Calculated properties

We ran HISS on a Ge vacancy near the interface of SiO2 on Si0.5Ge0.5(001) strained to Si (3.7 Å into the Si0.5Ge0.5 from interface 1, at a site bonded to 1 Ge + 3 Si) (remark: one site in one model; the same calculation in HSE06 missed its lab check) and found that its effective correlation energy U (charge -1) is 0.28 eV. When C_Si near the 4H-SiC(11̄00)/SiO₂ interface (0.3 Å into the amorphous SiO2 from interface 1, at a site bonded to 1 C + 3 O) is calculated with HSE06 (remark: one site in one model; includes a wider rearrangement of the stack; involves a charge that breaks a bond of the interface's own; this method missed its lab check), the effective correlation energy U (charge -1) is -2.13 eV. We ran HSE06 on Ga-vacancy defect near the interface of a pseudomorphically strained Al₀.₅Ga₀.₅N epilayer on GaN(0001) (6.0 Å into the Al0.5Ga0.5N from interface 2, the N face, (000-1), of GaN against Al0.5Ga0.5N, at a site bonded to 4 N) (remark: one site in one model; the defect moves or rebonds away from this site; not converged with the cell's size; this method missed its lab check) and found that its effective correlation energy U (charge +3) is 1.00 eV. When a near-interface H_i at the InP(001)/pseudomorphic In₀.₅Ga₀.₅As interface (3.4 Å into the InP from interface 1, bonded to 1 P at charge +1, bonded to 1 In at charge -1) is calculated with r2SCAN (remark: one site in one model; its depth differs with its charge; the same calculation in HSE06 missed its lab check), the effective correlation energy U (charge 0) is -0.55 eV. When a silicon monovacancy near the interface of SiO₂ with the (111) face of silicon (8.0 Å into the Si from interface 1, at a site bonded to 4 Si) is calculated with TASK (remark: one site in one model; a nearby site is lower; a lower state of another sort isn't counted; the same calculation in HSE06 missed its lab check), the effective correlation energy U (charge 0) is 1.01 eV and the effective correlation energy U (charge -1) is -0.03 eV. When an Al vacancy near the interface of Si3N4 on the polar faces of Al0.25Ga0.75N (5.8 Å into the Al0.25Ga0.75N from interface 1, the metal face, (0001), of Al0.25Ga0.75N against Si3N4, at a site bonded to 4 N) is calculated with HISS (remark: one site in one model; not converged with the cell's size; the same calculation in HSE06 missed its lab check), the effective correlation energy U (charge -2) is 0.53 eV. We ran HISS on a-ZrO₂/a-Al₂O₃ interface with a nearby oxygen vacancy (2.0 Å into the amorphous ZrO2 from interface 1, at a site bonded to 3 Zr) (remark: one site in one model; not converged with the cell's size; the same calculation in HSE06 missed its lab check) and found that its effective correlation energy U (charge -1) is 0.22 eV. When interstitial H in the near-interface region of the Al₂O₃/Al₀.₂₅Ga₀.₇₅N(0001) system (2.4 Å into the Al0.25Ga0.75N from interface 2, the N face, (000-1), of Al0.25Ga0.75N against Al2O3, bonded to 1 N at charge +1, bonded to 2 Al + 1 Ga at charge -1) is calculated with r2SCAN (remark: one site in one model; the same calculation in HSE06 missed its lab check), the effective correlation energy U (charge 0) is -2.48 eV. When W on Ga's site near the interface of amorphous HfO2 on amorphous InGa3Zn2O8 (0.9 Å into the amorphous InGa3Zn2O8 from interface 2, at a site bonded to 4 O) is calculated with HSE06 (remark: one site in one model; includes a wider rearrangement of the stack; not converged with the cell's size), the effective correlation energy U (charge +2) is 0.85 eV. We ran HSE06 on interstitial H near the interface of orthorhombic Hf0.5Zr0.5O2(100) on amorphous SiO2 (6.4 Å into the amorphous SiO2 from interface 1, bonded to 1 O at charge +1, bonded to 1 Si at charge -1) (remark: one site in one model; the H stays a proton, with its electrons on the stack's own atoms; its depth differs with its charge; this method missed its lab check) and found that its effective correlation energy U (charge 0) is -0.96 eV. We ran HISS on an O-vacancy defect close to the Al₂O₃-on-GaAs(001) interface (GaAs termination: Ga) (0.1 Å into the amorphous Al2O3 from interface 2, the lower cation-terminated (001) face of GaAs against Al2O3, at a site bonded to 1 Al + 2 Ga) (remark: one site in one model; a lower structure may be missing; the same calculation in HSE06 missed its lab check) and found that its effective correlation energy U (charge +1) is -0.83 eV. We ran HSE06 on interstitial Si near the interface of HfO2/SiO2 on Si(001) (2.2 Å into the amorphous SiO2 from interface 2, the first interface of SiO2 with HfO2, bonded to 4 O at charge +2, bonded to 2 O at charge 0) (remark: one site in one model; includes a wider rearrangement of the stack; the defect moves or rebonds away from this site; not converged with the cell's size; its depth differs with its charge; this method missed its lab check) and found that its effective correlation energy U (charge +1) is -1.14 eV.